Computed values

Compound; System; Theory; Remark; Result
bare (0001)-oriented ruthenium surface; "surface Ru atom (bonded to 9 Ru, and to C and Ru of the adsorbate; 0.1 Å above the adsorbate-free surface's top heavy atom; one of 2 alike) beside intact adsorbed (2,4-dimethylpentadienyl)(ethylcyclopentadienyl)ruthenium, coverage 0.99 per nm²"; PBEsol ΔSCF on r2SCAN+rVV10 geometries; "its lab check passed, but had no case like this; partly dissociated, with a bond stretched by over 18%"; "binding energy E_b of the ruthenium 3d5/2 level with respect to the Fermi energy after calibration to one experimental line 279.81 eV; Ru 3d5/2 binding energy shift relative to the substrate peak -0.18 eV"
clean RuAl(110) surface; "surface Ru atom (bonded to 6 Al and 4 Ru, and to O of the adsorbate; 0.1 Å above the adsorbate-free surface's top heavy atom) beside intact adsorbed N2O, coverage 1.00 per nm²"; PBEsol ΔSCF on r2SCAN+rVV10 geometries; "its lab check passed, but had no case like this; its calibration, in a metal, may not carry over; at best metastable, as a reacted form is lower"; binding energy E_b of the ruthenium 3d5/2 level with respect to the Fermi energy after calibration to one experimental line 279.04 eV